Task: estimate the r2SCAN+rVV10 with PBEsol's Born charges and ε∞ result for rutile TiO2 ((110) film strained 50% of the way to the lattice of IrO2, space group Cmm2, the ideal rutile cell's axes a ≤ b, single domain at 0 K and fixed strain) (remark: this method missed its lab check; the cell is polar, so this may be a frozen ferroelectric's response; undoped rutile TiO2 comes out much too soft).
Answer: effective dielectric constant perpendicular to the film plane over a ±1 MV/cm field range 209, induced OOP polarization at a bias field of 1 MV/cm 18.38 μC/cm2 and energy stored per unit volume at a through-thickness field of 1 MV/cm 9.36 J/cm³

Q: What does rev-vdW-DF2 give for a single As-for-Si substitution in the terminating Si plane of TaSi2(10-12)?
A: The signed vertical distance of As above the clean slab's top atoms is 0.14 Å, the As displacement from the ideal lattice site is 0.15 Å, the shortest d(As–Si) is 2.61 Å, the shortest d(As–Ta) is 2.70 Å, the Bader charge on As is -0.65 e and the maximum host-atom displacement Δr_max is 0.04 Å.

Q: What does B2GP-PLYP-D3(BJ)//ωB97X-D3(BJ) give for gaseous GaCl2(OH) (name: dichloro(hydroxo)gallium) (remark: not checked against measurements)?
A: The ionization energy without geometry relaxation is 11.87 eV, the adiabatic ionization energy (AIE) is 11.31 eV, the vertical electron affinity is 0.25 eV, the electron affinity E(optimized neutral) − E(optimized anion) is 1.47 eV and the VDE of the anion is 2.84 eV.

Q: What does r2SCAN meta-GGA give for Si_C in TaC (Fm-3m, No. 225) (remark: not checked against measurements)?
A: The defect formation energy of dissolved Si, carbon chemical potential from diamond, Si from its bulk is 4.14 eV.